First-principles data

[r2SCAN meta-GGA] Sr2Ag7Al3 [P2/m]: reflectance at 450 nm = 50 %, reflectance at 550 nm = 64 %, reflectance at 633 nm = 73 %, reflectance at 650 nm = 73 %
[r2SCAN+rVV10] trigonal NbTaCSe2 [P3m1]: reflectance at 450 nm = 37 %, reflectance at 550 nm = 34 %, reflectance at 633 nm = 42 %, reflectance at 650 nm = 45 %
[r2SCAN meta-GGA] orthorhombic Pt3Mg [Cmmm]: reflectance at 450 nm = 59 %, reflectance at 550 nm = 64 %, reflectance at 633 nm = 68 %, reflectance at 650 nm = 69 %
[r2SCAN meta-GGA] rhombohedral Al8YCa3 [R3m]: reflectance at 450 nm = 60 %, reflectance at 550 nm = 55 %, reflectance at 633 nm = 54 %, reflectance at 650 nm = 54 %
[r2SCAN meta-GGA] tetragonal Ga3CuIr4Y2 [P-4m2]: reflectance at 450 nm = 52 %, reflectance at 550 nm = 55 %, reflectance at 633 nm = 56 %, reflectance at 650 nm = 57 %
[r2SCAN meta-GGA] CaLaMg [I4mm]: reflectance at 450 nm = 54 %, reflectance at 550 nm = 61 %, reflectance at 633 nm = 67 %, reflectance at 650 nm = 67 %
[r2SCAN meta-GGA] tetragonal Sn2Rh4Ni2B [I4/mmm]: reflectance at 450 nm = 55 %, reflectance at 550 nm = 63 %, reflectance at 633 nm = 63 %, reflectance at 650 nm = 63 %
[r2SCAN meta-GGA] rhombohedral Sc8CAs3Te4 [R-3m]: reflectance at 450 nm = 36 %, reflectance at 550 nm = 32 %, reflectance at 633 nm = 34 %, reflectance at 650 nm = 35 %
[r2SCAN+rVV10] rhombohedral Zr4LaSe8 [R-3m]: reflectance at 450 nm = 30 %, reflectance at 550 nm = 42 %, reflectance at 633 nm = 33 %, reflectance at 650 nm = 31 %
[r2SCAN meta-GGA] tetragonal Cd4ScLi3 [P4/mmm]: reflectance at 450 nm = 68 %, reflectance at 550 nm = 61 %, reflectance at 633 nm = 63 %, reflectance at 650 nm = 64 %
[r2SCAN meta-GGA] hexagonal Ga6HfSc2 [P6/mmm]: reflectance at 450 nm = 55 %, reflectance at 550 nm = 53 %, reflectance at 633 nm = 51 %, reflectance at 650 nm = 52 %
[r2SCAN meta-GGA] tetragonal AlIn4Zn3Sr2 [P-4m2]: reflectance at 450 nm = 59 %, reflectance at 550 nm = 56 %, reflectance at 633 nm = 61 %, reflectance at 650 nm = 61 %
[r2SCAN meta-GGA] CsCl-type OsTi: reflectance at 450 nm = 60 %, reflectance at 550 nm = 63 %, reflectance at 633 nm = 57 %, reflectance at 650 nm = 56 %
[r2SCAN meta-GGA] orthorhombic InIrMg [Fddd]: reflectance at 450 nm = 39 %, reflectance at 550 nm = 40 %, reflectance at 633 nm = 42 %, reflectance at 650 nm = 44 %
[r2SCAN meta-GGA] cubic ZnCuRhTi [F-43m]: reflectance at 450 nm = 48 %, reflectance at 550 nm = 51 %, reflectance at 633 nm = 53 %, reflectance at 650 nm = 52 %
[r2SCAN meta-GGA] CuAu [C2/m]: reflectance at 450 nm = 54 %, reflectance at 550 nm = 63 %, reflectance at 633 nm = 69 %, reflectance at 650 nm = 70 %
[r2SCAN meta-GGA] hexagonal Al2Pd4ScY [P-6m2]: reflectance at 450 nm = 44 %, reflectance at 550 nm = 35 %, reflectance at 633 nm = 59 %, reflectance at 650 nm = 62 %
[r2SCAN meta-GGA] trigonal Al4Ag7Mg [P-3m1]: reflectance at 450 nm = 65 %, reflectance at 550 nm = 63 %, reflectance at 633 nm = 61 %, reflectance at 650 nm = 60 %
[r2SCAN meta-GGA] tetragonal ZnRh2W [P4/mmm]: reflectance at 450 nm = 60 %, reflectance at 550 nm = 56 %, reflectance at 633 nm = 59 %, reflectance at 650 nm = 60 %
[r2SCAN meta-GGA] tetragonal MgLa4 [I4/m]: reflectance at 450 nm = 69 %, reflectance at 550 nm = 73 %, reflectance at 633 nm = 74 %, reflectance at 650 nm = 74 %
[r2SCAN meta-GGA] monoclinic Ta2SeS2 [P21/m]: reflectance at 450 nm = 36 %, reflectance at 550 nm = 35 %, reflectance at 633 nm = 31 %, reflectance at 650 nm = 30 %
[r2SCAN meta-GGA] tetragonal Ag4Sc3La [P4/mmm]: reflectance at 450 nm = 42 %, reflectance at 550 nm = 40 %, reflectance at 633 nm = 53 %, reflectance at 650 nm = 54 %
[r2SCAN meta-GGA] MgZr2Zn2 [P4/mbm]: reflectance at 450 nm = 50 %, reflectance at 550 nm = 56 %, reflectance at 633 nm = 60 %, reflectance at 650 nm = 60 %
[r2SCAN meta-GGA] tetragonal Ga3SrGe [I4mm]: reflectance at 450 nm = 62 %, reflectance at 550 nm = 59 %, reflectance at 633 nm = 60 %, reflectance at 650 nm = 59 %